First-principles data

At the transition-state theory on optB88-vdW//r2SCAN+rVV10 level, the reaction Si-H* + Hf(MeCp)2Me2 → Si-Hf(MeCp)2Me* + CH4 (Hf(MeCp)2Me2 = dimethylbis(methylcyclopentadienyl)hafnium) on silicon (100) surface, 2×1 dimer reconstruction, with one hydrogen atom on each dimer atom (1.18 nm² supercell, gas pressure 10 Pa) (remark: not checked against measurements) shows a Arrhenius activation energy of desorption of the gaseous product (250 °C) of 0.15 eV and a log10 of the rate constant of desorption of the gaseous product in s⁻¹ (250 °C) of 11.0. At the r2SCAN-D4//ωB97X-D3(BJ) level, the reaction BCl(PH<sub>3</sub>)(g) + e⁻ → B(PH<sub>3</sub>)⁺(g) + Cl⁻(g) + e⁻ (remark: not checked against measurements; a ground state's spin is unsure; the neutral has a lower form) shows a thermochemical threshold energy at 0 K of 8.21 eV. According to PBE0-D3(BJ)//ωB97X-D3(BJ), the gas-phase dissociative ionization e⁻ + TiClBr2 → TiBr2 + Cl⁺ + 2 e⁻ (remark: not checked against measurements) has a thermochemical threshold energy at 0 K of 17.38 eV. According to scalar-relativistic PBE0, a neutral Kr atom interacting with a neutral Nb atom in vacuum (head-on approach along the lowest potential curve found, at the stated c.m. energy) (remark: not checked against measurements) has a distance of closest approach (at 1 eV) of 2.272 Å, a distance of closest approach (at 3 eV) of 2.047 Å, a distance of closest approach (at 10 eV) of 1.764 Å, a distance of closest approach (at 30 eV) of 1.479 Å, a distance of closest approach (at 100 eV) of 1.168 Å and a distance of closest approach (at 300 eV) of 0.897 Å.